Relaxed structures from a DFT study of the etch step (*Ge)2GeBr2 + Br(g) → (*Ge)GeBr3 + *Ge• (Br• breaking the Ge-Ge back bond; once the site has reacted with 1 Br2) on Ge(100)-(2×1), with one Br on each dimer atom

They can include metastable forms and reference structures, such as a clean host or a free molecule. Learned potentials proposed many of the starting structures, and made any amorphous part.

A slab (Br11Ge56H16, net moment 1 μB), relaxed in r2SCAN+rVV10 with the first 32 atoms held:
83
Lattice="11.3135 0 0 0 11.3135 0 0 0 27.5" pbc="T T F"
H 3.68 0.85 6.01
H 9.33 0.85 6
H 4.81 1.98 6.01
H 10.47 1.98 6
H 0.85 3.67 6
H 6.51 3.68 6.01
H 1.98 4.81 6
H 7.64 4.81 6.01
H 3.67 6.5 6
H 9.33 6.51 6.01
H 4.81 7.64 6
H 10.46 7.64 6.01
H 0.85 9.33 6.01
H 6.5 9.33 6
H 1.98 10.46 6.01
H 7.64 10.47 6
Ge 2.83 0 6.94
Ge 8.49 0 6.94
Ge 0 2.83 6.94
Ge 5.66 2.83 6.94
Ge 2.83 5.66 6.94
Ge 8.49 5.66 6.94
Ge 0 8.49 6.94
Ge 5.66 8.49 6.94
Ge 1.41 1.41 8.35
Ge 7.07 1.41 8.35
Ge 4.24 4.24 8.35
Ge 9.9 4.24 8.35
Ge 1.41 7.07 8.35
Ge 7.07 7.07 8.35
Ge 4.24 9.9 8.35
Ge 9.9 9.9 8.35
Ge 2.81 2.838 9.75
Ge 8.507 2.814 9.75
Ge 11.304 0.011 9.757
Ge 5.629 5.696 9.759
Ge 11.295 5.655 9.774
Ge 2.864 8.465 9.753
Ge 8.468 8.48 9.753
Ge 5.676 11.284 9.765
Ge 4.232 1.402 11.101
Ge 7.066 4.254 11.075
Ge 1.441 9.897 11.087
Ge 9.893 1.404 11.218
Ge 1.411 4.25 11.198
Ge 9.861 7.082 11.172
Ge 7.061 9.838 11.227
Ge 4.259 7.1 11.268
Ge 5.662 2.852 12.434
Ge 0.035 8.508 12.484
Ge 2.848 11.286 12.5
Ge 0.017 2.819 12.638
Ge 8.402 5.642 12.558
Ge 2.828 5.654 12.641
Ge 8.504 11.235 12.623
Ge 5.66 8.509 12.804
Ge 6.974 1.363 13.842
Ge 9.899 4.327 13.943
Ge 1.494 1.385 13.974
Ge 4.381 4.305 13.954
Ge 1.409 7.137 13.992
Ge 10.056 9.921 14.02
Ge 4.195 9.999 14.15
Ge 7.19 7.087 14.192
Ge 3.335 2.45 15.145
Ge 8.368 2.848 15.102
Ge 10.863 6.158 15.238
Ge 5.092 0.689 15.278
Ge 9.212 8.036 15.273
Ge 2.277 9.008 15.323
Ge 0.612 10.862 15.328
Br 6.64 3.834 16.331
Br 3.919 5.9 16.357
Ge 6.125 6.714 16.44
Br 9.473 1.701 16.731
Br 5.839 8.995 16.762
Br 2.685 2.886 17.318
Br 11.24 5.446 17.395
Br 5.617 0.697 17.545
Br 9.286 8.721 17.48
Br 2.408 8.514 17.582
Br 0.594 11.308 17.61
Br 6.854 6.229 18.594
